First-principles data

Q: What does r²SCAN give for NiAu$_5$Zn$_4$ in P4/mmm?
A: The nearest neighbours (Ni–Au) is 2.65 Å and the nearest neighbours (Au–Zn) is 2.68 Å.